DFT results

Task: estimate the r2SCAN+rVV10 with HSE06 band edges result for a film of Ca2GeO4(100) on InGaN2(110) [wurtzite (10-10)].
Answer: valence band offset of the film with respect to the substrate -1.98 eV and conduction band offset of the film with respect to the substrate 1.87 eV